First-principles data

When CoSbO4 [F222] is calculated with r2SCAN+U, the density is 5.61 g/cm³.

When Li8Co3S8 [R3m] is calculated with DFT (r2SCAN), the enthalpy of formation is -1.00 eV atom⁻¹.

When HfPtAl [P63/mmc] is calculated with DFT (r2SCAN) (remark: the magnetic order is undecided), the largest local moment is 0.12 μ_B, the Js is 0.04 T, the magnitude of the spin polarization at the Fermi level is 25 % and the energy change from FM to the most stable non-FM ordering is 4 meV per magnetic atom.

When KNiO3 [P63/mmc] is calculated with r2SCAN+U, the enthalpy of formation is -0.89 eV atom⁻¹.